HSE06 predicts that Cs8 Ir7 La1 O24 in R-3m, #166 has a computed band gap Eg of 1.16 eV.